Computed values

a single platinum adatom at a close-packed step of Al(100) was studied in DFT-PBEsol, where its energy at the step's foot relative to the terrace equals -2.111 eV.

zirconium at the coincidence-lattice interface of molybdenum (110) with the tantalum-terminated (0001) face of WC-type TaN (most stable site, one solute atom per 1.05 nm², matched at 15:14 surface cells, rotated by 0.4°, TaN strained by 1.4% and -0.7%) was studied in DFT-r2SCAN (remark: an idealized interface, with no sites tried inside the TaN), where its shortest Zr-Mo distance from the solute equals 2.72 Å, its Bader charge of the Zr solute equals 1.20 e, its Hirshfeld magnetic moment of the Zr solute equals 0.00 μB and its Voronoi volume of the Zr solute equals 16.4 Å³.

Within DFT-r2SCAN, ruthenium substituted for nickel at the coincidence interface of NiAl(110) and oxygen-terminated alpha-quartz SiO2(0001) (one solute atom per 1.74 nm², matched at 15:8 surface cells, rotated by 30°, SiO2 strained by 2.9% and 0.8%) (remark: this method missed its lab check; an idealized interface, with no sites tried inside the SiO2; the partner has distorted; the fracture surfaces are metastable; the conductor would break within itself first; the bare oxygen-rich face may have a lower form) is found to have a Rice-Wang change in the work of separation per solute atom (negative if embrittling) (solute on the NiAl fracture surface) of 0.01 eV and a change in the work of separation per area (solute on the NiAl fracture surface) of 0.00 J/m².

Within DFT-r2SCAN, an O atom (bonded to 1 In, 1 Ga and 2 Zn; to 1 Ga and 2 Zn without the defect; 2.85 Å from the defect) at an O vacancy holding one H (charge -1; as H on metal; the missing O was bonded to 1 In, 1 Ga and 1 Zn; nearest metals In at 1.7 Å, Ga at 1.8 Å, Ga at 2.7 Å, Ga at 3.1 Å and In at 3.7 Å) in amorphous phase of In-Ga-Zn-O with 3:2:1 cation stoichiometry (remark: not checked against measurements; a learned potential made the glass; metals trap two of the electrons, and in HSE06 such forms are almost never as stable as charge +1; includes a lasting rearrangement of the glass; without the cell's charged background, about 0.2 eV higher per unit of positive charge; with the core hole its sign may differ) is found to have an initial-state O 1s binding-energy shift (relative to its element's mean in the defect-free film) of 0.09 eV and an initial-state O 1s binding-energy shift (relative to the same atom without the defect) of 0.38 eV.